Computed values

When SiCl3OC(CH3)(CHC(CH3)(O)) adsorbed on Ru/Si-terminated CsCl-type RuSi(110) is calculated with detailed balance with unit sticking on r²SCAN+rVV10//rev-vdW-DF2 (remark: the same calculation in rev-vdW-DF2 missed its lab check on binding energies; a lower, chelated state may have been missed), the log10(k_des/s⁻¹) at 200 °C is 7.0, the log10(k_des/s⁻¹) at 300 °C is 9.2 and the log10(k_des/s⁻¹) at 400 °C is 10.7. We ran detailed balance with unit sticking on optB88-vdW//rev-vdW-DF2 on CH3I* on Al/Co-terminated CoAl(110) (remark: the same calculation in rev-vdW-DF2 missed its lab check on binding energies) and found that its log10(k_des/s⁻¹) at 200 °C is 5.8, its log10(k_des/s⁻¹) at 300 °C is 7.4 and its log10(k_des/s⁻¹) at 400 °C is 8.5. We ran detailed balance with unit sticking on r²SCAN+rVV10//rev-vdW-DF2 on the WI4/W(110) adsorption system (remark: the same calculation in rev-vdW-DF2 missed its lab check on binding energies; some starts fell apart, so it may be short-lived) and found that its log10(k_des/s⁻¹) at 200 °C is -62.7, its log10(k_des/s⁻¹) at 300 °C is -48.6 and its log10(k_des/s⁻¹) at 400 °C is -38.7. When WOI adsorbed on the Si-terminated (112) surface of tetragonal WSi2 is calculated with detailed balance with unit sticking on RPBE//rev-vdW-DF2 (remark: the same calculation in rev-vdW-DF2 missed its lab check on binding energies), the log10(k_des/s⁻¹) at 200 °C is -33.9, the log10(k_des/s⁻¹) at 300 °C is -24.7 and the log10(k_des/s⁻¹) at 400 °C is -18.3.